C2H9N4O4Sb in Cc, no. 9 by r²SCAN+rVV10 => electron effective mass m* 1.91 m₀
ordered Ba0.5Sr0.5Ca2PBi in I4mm, no. 107 by DFT-PBEsol => electron effective mass m* 0.15 m₀
KAuCl4 in P2_1/c, no. 14 by DFT (r2SCAN) => electron effective mass m* 0.91 m₀
orthorhombic Sb2Se3 in Pnma, +4.5% shear strain between [001] and [010] by rev-vdW-DF2 => electron effective mass m* 0.38 m₀ [experiment: unstrained Sb2Se3 (Pnma): electron mass 2.2 m_e]
B1 NaF, +1.6% (001) biaxial strain by PBEsol+D3(BJ) => electron effective mass m* 0.56 m₀
cubic SrSnO3, -1.5% (111) biaxial strain by SG4 => electron effective mass m* 0.21 m₀
B5PAs3Sb in R3m, no. 160, -1% (0001) biaxial strain by DFT-PBEsol (remark: doubtful: the gap is so narrow that the bands may be inverted) => electron effective mass m* 0.31 m₀
In5AlP5Sb in Pmm2, +2% uniaxial strain along [100], other dimensions held by DFT (r2SCAN) => electron effective mass m* 0.07 m₀
ordered GaSe0.75S0.25 in P6_3mc, no. 186, 6 GPa by r²SCAN+D3(BJ) => electron effective mass m* 0.35 m₀
Cs2Li2HfS4 in C222, no. 21 by DFT (r2SCAN) => electron effective mass m* 0.94 m₀
C24H10F24N10Ir2 in P-1, no. 2 by r²SCAN+rVV10 (remark: doubtful) => electron effective mass m* 4.67 m₀
monoclinic AlNbO4 by r²SCAN+rVV10 (remark: doubtful) => electron effective mass m* 1.34 m₀
ordered Cs0.4Na0.6Br in C2/m, no. 12 by DFT (r2SCAN) => electron effective mass m* 0.37 m₀
CdInBr3 in Pnma by DFT (r2SCAN) => electron effective mass m* 0.71 m₀
GaAl2B2P5 in R3m, no. 160 by DFT-PBEsol => electron effective mass m* 0.40 m₀
C3H8ClNO4 in P2_1/c, no. 14 by r²SCAN+D3(BJ) => electron effective mass m* 1.21 m₀
C7H3F2N in P2_1/m, no. 11 by r²SCAN+D3(BJ) => electron effective mass m* 2.46 m₀
C8H6N2S6 in P21/c by DFT (LDA) => electron effective mass m* 0.96 m₀
Pb3Zn2S5 in I4/mmm by DFT (r2SCAN) => electron effective mass m* 0.21 m₀
LuRhH6 in R-3m, no. 166 by DFT (r2SCAN) => electron effective mass m* 0.50 m₀
ScAlCl6, sheet, ε_biax = +0.75% in plane by DFT (LDA) => electron effective mass m* 1.63 m₀
InAlO3 in R3c, no. 161, -1% (0001) biaxial strain by SCAN => electron effective mass m* 0.32 m₀
Rb2GeBr2I2 in I4/mmm, no. 139 by DFT (r2SCAN) => electron effective mass m* 0.19 m₀
SrMgO4 in C2, no. 5, +1.5% (100) biaxial strain by DFT (r2SCAN) => electron effective mass m* 1.46 m₀
wurtzite-stannite Cu2ZnSnS4 by DFT (r2SCAN) => electron effective mass m* 0.12 m₀
ZrO2 in Pnma, no. 62, in the TiO2 lattice by revTPSS => electron effective mass m* 1.31 m₀
AgAl3Bi2Se2 in P-4m2, no. 115 by hybrid DFT (HSE06) => electron effective mass m* 0.05 m₀
ZrTeSe4 in C2/m by HSE06+D3(BJ) => electron effective mass m* 0.15 m₀
ordered RbTe0.75Se0.25 in Pm, no. 6 by DFT-PBEsol (remark: doubtful) => electron effective mass m* 0.69 m₀
GaVO4 in I4_1/a, no. 88 by DFT (r2SCAN) => electron effective mass m* 1.92 m₀
Li4CuBr5 in R3m, +2% uniaxial strain along [11-20] by DFT-PBEsol => electron effective mass m* 0.33 m₀
CsICl6 in R-3, no. 148, -4.5% (0001) biaxial strain by mBJ (remark: doubtful) => electron effective mass m* 2.05 m₀